Computed values

ZrSi2(021) on top of SrTl(110) was studied in r²SCAN+rVV10, where its work of separation per unit area equals 1.63 J m-2, its shortest interfacial contact distance equals 2.60 angstrom and its contact potential difference Φ(film) − Φ(substrate) equals 1.76 eV. Within r²SCAN+rVV10, hexagonal NbN(10-10) on top of Hf3Te2(001) is found to have a work of separation per unit area of 0.50 J m-2, a shortest interfacial contact distance of 3.07 angstrom and a contact potential difference Φ(film) − Φ(substrate) of 1.45 eV. HfW2(110) on top of Dy2O3(110) was studied in r²SCAN+rVV10 (remark: this method failed a lab check: work of separation), where its work of separation per unit area equals 2.45 J m-2. Within r²SCAN+rVV10, ZrSi2(001) on top of CuInTe2(110) (remark: this method failed a lab check: work of separation) is found to have a work of separation per unit area of 1.02 J m-2. Within r²SCAN+rVV10, F-43m ZnS(110) on Fm-3m CaTe(100) is found to have a work of separation per unit area of 0.30 J m-2, a shortest interfacial contact distance of 2.76 angstrom and an interface dipole barrier of 0.70 eV. Within r²SCAN+rVV10, AgMg(110) on rock salt-structured NbC(001) is found to have an interface separation energy of 1.59 J m-2, an adhesion energy W_ad (capped at twice the metal's surface energy) of 1.59 J m-2, a contact angle of 63 ° and an interlayer distance at the interface of 2.48 angstrom. Within r²SCAN+rVV10, PdHg(110) on top of Te2O5(001) (remark: this method failed a lab check: work of separation) is found to have a work of separation per unit area of 0.51 J m-2. Ru(0001) on ZrO2(101) (tetragonal zirconia type) was studied in r²SCAN+rVV10 (remark: this method failed a lab check: a work of adhesion's change between two substrates), where its interface separation energy equals 1.72 J m-2, its adhesion energy W_ad (capped at twice the metal's surface energy) equals 1.72 J m-2 and its contact angle equals 118 °. TiS2(0001) on top of InSe(0001) (P-6m2) was studied in r²SCAN+rVV10, where its work of separation per unit area equals 0.24 J m-2, its shortest interfacial contact distance equals 3.45 angstrom and its interface dipole barrier equals 0.43 eV. Within r²SCAN+rVV10, YB2(10-11) on top of K2PdCl4(001) (remark: this method failed a lab check: work of separation) is found to have a work of separation per unit area of 2.03 J m-2. Sb2Te3(0001) on top of GeSb2Te4(0001) was studied in r²SCAN+rVV10, where its work of separation per unit area equals 0.34 J m-2, its shortest interfacial contact distance equals 3.90 angstrom and its interface dipole barrier equals 0.01 eV. Within r²SCAN+rVV10, TiC(100) on top of hexagonal CuI(10-10) (remark: this method failed a lab check: work of separation) is found to have a work of separation per unit area of 0.67 J m-2. 1T'-MoTe2(001) on top of TaAs(101) was studied in r²SCAN+rVV10, where its work of separation per unit area equals 0.90 J m-2, its shortest interfacial contact distance equals 2.77 angstrom and its contact potential difference Φ(film) − Φ(substrate) equals -0.04 eV. Within r²SCAN+rVV10, Pt(001) on BaF2(110) (fluorite structure) (remark: this method failed a lab check: a work of adhesion's change between two substrates) is found to have an interface separation energy of 0.49 J m-2, an adhesion energy W_ad (capped at twice the metal's surface energy) of 0.49 J m-2 and a contact angle of 143 °. Within r²SCAN+rVV10, CaSe(100) on top of MgF2(100) is found to have a work of separation per unit area of 0.45 J m-2, a shortest interfacial contact distance of 2.29 angstrom and an interface dipole barrier of -0.34 eV. ZnGa2Se4(001) on top of YN(100) was studied in r²SCAN+rVV10, where its work of separation per unit area equals 1.54 J m-2, its shortest interfacial contact distance equals 1.93 angstrom and its interface dipole barrier equals 1.52 eV. Within r²SCAN+rVV10, Ru(10-10) on top of CuBS2(110) (remark: this method failed a lab check: work of separation) is found to have a work of separation per unit area of 2.40 J m-2. Within r²SCAN+rVV10, cubic CdSe(110) on top of GeS(100) is found to have a work of separation per unit area of 0.28 J m-2, a shortest interfacial contact distance of 3.24 angstrom and an interface dipole barrier of 0.16 eV. Within r²SCAN+rVV10, InSb(100) on top of FeF2(001) is found to have a work of separation per unit area of 0.78 J m-2, a shortest interfacial contact distance of 2.32 angstrom and an interface dipole barrier of 0.17 eV. Within r²SCAN+rVV10, Mo2N(101) on top of CaF2(111) (remark: this method failed a lab check: work of separation) is found to have a work of separation per unit area of 0.78 J m-2. Ta3N5(001) on top of K2Se3(100) was studied in r²SCAN+rVV10, where its work of separation per unit area equals 0.61 J m-2, its shortest interfacial contact distance equals 2.57 angstrom and its interface dipole barrier equals -0.37 eV. Within r²SCAN+rVV10, Zr3Si(110) on top of Ru5Si3(010) is found to have a work of separation per unit area of 4.79 J m-2, a shortest interfacial contact distance of 2.48 angstrom and a contact potential difference Φ(film) − Φ(substrate) of -0.93 eV. Within r²SCAN+rVV10, ZrN(100) on top of HoAs(100) is found to have a work of separation per unit area of 1.19 J m-2, a shortest interfacial contact distance of 2.78 angstrom and a contact potential difference Φ(film) − Φ(substrate) of -1.88 eV. Within r²SCAN+rVV10, Nb3Pt(110) on top of rhombohedral Al2O3(01-12) (remark: this method failed a lab check: work of separation) is found to have a work of separation per unit area of 2.04 J m-2. Within r²SCAN+rVV10, Au(111) on C(111) (diamond type) (remark: this method failed its lab check) is found to have an interface separation energy of 0.65 J m-2, an adhesion energy W_ad (capped at twice the metal's surface energy) of 0.65 J m-2 and a contact angle of 118 °. Measurements on Au on C (diamond) find a work of adhesion of 0.12 J/m² (liquid metal, contact angle). TiAl3(112) on top of RuO2(100) was studied in r²SCAN+rVV10, where its work of separation per unit area equals 4.62 J m-2, its shortest interfacial contact distance equals 1.76 angstrom and its contact potential difference Φ(film) − Φ(substrate) equals -1.60 eV. Within r²SCAN+rVV10, Bi2Te3(0001) on top of AlNbO4(20-1) is found to have a work of separation per unit area of 0.25 J m-2, a shortest interfacial contact distance of 3.07 angstrom and an interface dipole barrier of -0.50 eV. HfIr3(110) on top of ZnIn2Se4(100) was studied in r²SCAN+rVV10 (remark: this method failed a lab check: work of separation), where its work of separation per unit area equals 2.41 J m-2. AuSn(10-11) on top of SrHBr(001) was studied in r²SCAN+rVV10 (remark: this method failed a lab check: work of separation), where its work of separation per unit area equals 0.35 J m-2. SiC(110) (F-43m) on top of SrN2O6(110) was studied in r²SCAN+rVV10, where its work of separation per unit area equals 1.17 J m-2, its shortest interfacial contact distance equals 1.49 angstrom and its interface dipole barrier equals 1.53 eV. Within r²SCAN+rVV10, HfN(100) on top of RbTbS2(10-11) (remark: this method failed a lab check: work of separation) is found to have a work of separation per unit area of 0.57 J m-2. Within r²SCAN+rVV10, R-3m Sr3P2O8(01-12) on Ia-3 Lu2O3(110) is found to have a work of separation per unit area of 1.61 J m-2, a shortest interfacial contact distance of 2.12 angstrom and an interface dipole barrier of -0.14 eV.